Computed values

## substitutional B on the Ge site with added H near the GeO2/Ge(001) interface, located in Ge, interface 1 at a distance of 3.6 Å
DFT (r2SCAN) results
remark: one site in one model; the same calculation in HSE06 missed its lab check
ε(0/-1) − E_VBM, Ge: 0.26 eV